Computed values

- hcp Rh, (0001) slab, 11.0-Å-thick slab: PBE surface energy 1.9 J/m²